Computed values

[r2SCAN meta-GGA] monoclinic InSe [C2/m] (remark: doubtful): electron band mass = 0.22 m_0 [expt.: InSe (phase not stated): electron mass 0.143 m_e]
[DFT (PBEsol)] MgGa2GeN4 [I-4], Sc substituting for Ga (site 2 of 2), 1 in 10: unit-cell edge length a = 4.510 Å, unit cell dimension c = 9.189 Å, average distance from the dopant site to its 4 nearest neighbors = 2.047 Å, per-atom volume change ΔV/V0 = 1.242 %
[PBE+D3(BJ)] Mo3S4SeTe [Cm], sheet, 3 layers (remark: doubtful): EA = 3.7 eV
[PBE+D3(BJ)] ordered HfS1.5Se0.5 [Cm]: mean layer spacing = 5.853 Å